Calculated properties

crystal, symmetry, system, theory, remark, result
hydroxylated β-Ga2O3(010) surface with 5.8 terminal and 5.8 bridging OH groups per nm², -, "surface O atom (bonded to H and Ga, and to Hf of the adsorbate; 0.1 Å below the adsorbate-free surface's top heavy atom; one of 2 alike) beside reacted Hf(NMe2)4 (turned into C8H26HfN4 (with H2 from the slab, on O)), surface coverage 0.73 nm⁻²", r²SCAN+rVV10, other products may be lower, bond distance R(O–H) 0.96 Å; bond distance R(O–Ga) 1.95 Å; O–Hf bond length to the adsorbate 2.20 Å
C2H4 adsorbed on HfN(100) exposing both Hf and N atoms, -, -, r²SCAN+rVV10//rev-vdW-DF2, the same calculation in rev-vdW-DF2 missed its lab check on binding energies, adsorption free energy in the harmonic approximation at 200 °C and 10 Pa -0.32 eV; adsorption free energy in the harmonic approximation at 300 °C and 10 Pa -0.07 eV; adsorption free energy in the harmonic approximation at 400 °C and 10 Pa 0.17 eV
a single H adatom on Ag(110), -, -, transition-state theory on r²SCAN+rVV10, "this method missed its lab check on barriers; only a scale, as the barrier is under 3 kT", "surface-diffusion hop rate per path, lowest-barrier direction, 250 °C 8.5e+11 s⁻¹; surface-diffusion hop rate per path, lowest-barrier direction, 400 °C 1.6e+12 s⁻¹"
gaseous B(CH2tBu)Cl2, -, name: dichloro(neopentyl)borane, G0W0@ωB97X-D3(BJ)//ωB97X-D3(BJ), -, "binding energy of occupied level 7, counted from the highest, with levels of like energy grouped 13.3 eV; binding energy of occupied level 8, counted from the highest, with levels of like energy grouped 14.0 eV; binding energy of occupied level 9, counted from the highest, with levels of like energy grouped 14.4 eV; binding energy of occupied level 10, counted from the highest, with levels of like energy grouped 14.9 eV; binding energy of occupied level 11, counted from the highest, with levels of like energy grouped 15.4 eV; binding energy of occupied level 12, counted from the highest, with levels of like energy grouped 15.9 eV"
amorphous HfO2 with a surface OH density of 6.7 nm⁻², -, "C atom (in C9H21O3Ti; bonded to 3 H and C; one of 6 alike) of the adsorbed product of the step O-H* + Ti(OiPr)4 → O-Ti(OiPr)3* + iPrOH, surface coverage 0.84 nm⁻²", HSE06 ΔSCF on r²SCAN+rVV10 geometries, "not checked against measurements; one small patch, and a learned potential made the glass; the product may have lower forms", core-level C 1s binding-energy shift (relative to C bonded to 3 H and C in gaseous Ti(OiPr)4) -0.71 eV
AlN, -, "Si–Ge complex (SiAl–GeAl), charge -1, spin 1/2, about Cs symmetry, nucleus: Ge with 2 N at 2.03 Å, part of the defect and with the most spin", PBEsol on HSE06 geometries, this charge is never the stable one, ⁷³Ge quadrupolar coupling constant 52.4 MHz; Voronoi spin population of the atom 0.401 electrons
cubic ZnS, -, Ni dopant on a Zn site (NiZn), HSE06, this method missed its lab check, "maximum stable charge state, q_max 0.00 e; lower end of the stable charge-state range -1 e"
a-ZrO2-coated a-Al2O3, -, O atom (bonded to 3 Zr at 2.04 to 2.30 Å; 1.7 Å from the defect's centre; 5.6 Å into the amorphous ZrO2 from the interface) at an O vacancy (charge +2; 5.6 Å into the amorphous ZrO2 from the interface) in a stack, HSE06, one small model of the interface; includes a wider rearrangement of the stack, "q_O (IAO, ground state) -0.83 e"
substitutional Ga at the Si site 2.6 Å below the Si/Ti-terminated Ti5Si3(0001) surface, -, -, RPBE on rescaled rev-vdW-DF2 geometries, the same calculation in rev-vdW-DF2 missed its lab check on pure metals, E_form(Ga_Si) with respect to GaH3(g) − 3/2 H2(g) and solid Si -0.31 eV; E_segr from a like site at 5.1 Å depth to this site (negative if exothermic) -0.03 eV
orthorhombic MoN, "Pnma, no. 62", "Ar diffusing interstitially, Ar on the N site with that atom kicked out in the ground state, along the fastest diffusion direction, [010]", PBEsol + harmonic transition-state theory on rescaled r²SCAN geometries and vibrations, "not checked against measurements; the small cell strains the interstitial, raising its energy; the barrier along one axis is at rougher settings; one hop wasn't confirmed by a DFT saddle, so a barrier may be higher; most of the impurity would be trapped at vacancies, so a measured diffusivity would be lower", log₁₀ D (D in m²/s) at 100 °C -42.5; log₁₀ D (D in m²/s) at 400 °C -26.8; log₁₀ D (D in m²/s) at 800 °C -19.6; Arrhenius activation energy Ea of diffusion at 400 °C 2.60 eV; log10 of the diffusion pre-exponential factor D0 (m²/s) at 400 °C -7.3
reaction Ni(Me-amd)* → Ni(CH3NC(CH3)NCH2)* + H* on Ni/Si-terminated NiSi(010) (axes b < a < c), -, "Me-amd: N,N'-dimethylacetamidinate", rev-vdW-DF2, this method puts whole depositions too far uphill, ΔE of reaction with adsorbates at infinite separation -0.53 eV
reaction Rh(cod)(Cp)* + H* → Rh(cod)* + CpH* on Rh(211), -, "cod: 1,5-cyclooctadiene", harmonic transition-state theory on RPBE//rev-vdW-DF2, "an adsorbate's ring lies on the surface, and has nearly left its metal; the saddle is only one stage's, and another may be higher; a lower path, on which other bonds change too, may exist; DFT didn't follow the whole path", base-10 logarithm of the per-site forward rate constant in s⁻¹ at 200 °C and unit coverages 5.0; base-10 logarithm of the per-site forward rate constant in s⁻¹ at 300 °C and unit coverages 6.5; base-10 logarithm of the per-site forward rate constant in s⁻¹ at 400 °C and unit coverages 7.4
pristine Cu2O(111), -, "surface Cu atom (bonded to O, and to C of the adsorbate; 0.5 Å below the adsorbate-free surface's top heavy atom) beside intact adsorbed Mo(CO)6, surface coverage 0.81 nm⁻²", r²SCAN on r²SCAN+rVV10 geometries, "another termination may be more stable; the surface is metastable, as it has a lower form; partly dissociated, with a bond stretched by over 18%; includes a rearrangement of the slab; a bond of the surface opens", Bader charge on Cu in the ground state 0.45 e
CH2C adsorbed on Ir(111) with an C precoverage of 3.9 nm⁻², -, supercell area of 1.03 nm², rev-vdW-DF2, this method missed its lab check on clean surfaces; the search may have missed a lower arrangement of the layer, "energy of formation from CH4(g) and H2(g) 1.83 eV; change in adsorbate binding energy from the clean surface (positive = weakened, negative = strengthened) 0.49 eV"
amorphous-phase HfF4, -, "ligand transfer F* + SnCl4 → Cl* + SnFCl3, which hands Cl to a top Hf atom (originally bonded to 6 F), 1.39 nm² supercell", r²SCAN+rVV10, one site of one small amorphous model, Bader charge of the reacting F atom in the activated complex -0.74 e; Bader charge of the reacting Hf atom in the activated complex 2.84 e; Bader charge of the reacting Sn atom in the activated complex 2.25 e; Bader charge of the reacting Cl atom in the activated complex -0.62 e
"fluorinated hexagonal La2O3(0001), with 15.0 F per nm²", -, "band of the antisymmetric La-O stretch of O bonded to three La (one mode per cell), 1.2 nm² surface cell", PBEsol, such values missed their lab check in r2SCAN+rVV10; one of several forms of this termination, harmonic vibrational wavenumber ν̃ 480 cm⁻¹